crystal	symmetry	case	method	calculated band gap [eV]
Tl2LiMnH6	P-3m1	at 4 GPa	PBEsol	0.00